DFT results

When C on Al's site next to La on Al's site in alpha-Al2O3 (space group R-3c) (charge -1, atom: O with 3 Al at 1.77 to 1.86 Å and 1 La at 3.01 Å, 2.5 Å from the defect) is calculated with r2SCAN ΔSCF (remark: such values missed their lab check), the O 1s core-level shift (CLS) referenced to the ideal bulk crystal is -1.86 eV, the initial-state O 1s binding-energy shift with respect to the pristine crystal is -1.72 eV and the final-state contribution to the O 1s core-level shift relative to the perfect crystal is -0.14 eV.
We ran ωB97M-V//ωB97X-D3(BJ) on the reaction Cr(C$_{6}$H$_{6}$)(CO)$_{3}$(g) + e⁻ → Cr(CO)$_{3}$⁺(g) + C$_{6}$H$_{6}$(g) + 2e⁻ (remark: not checked against measurements; far from the other functionals) and found that its E$_{th}$ (thermochemical, 0 K) is 8.38 eV.